Simulation summary

DFT-r2SCAN run on Ta3Nb2TiC6 (space group P1), neutral Ta vacancy (site 3 of 3), 24-atom cell finished: average outward displacement of the defect's nearest neighbors = 0.057 angstrom, largest displacement magnitude among host-lattice atoms = 0.107 angstrom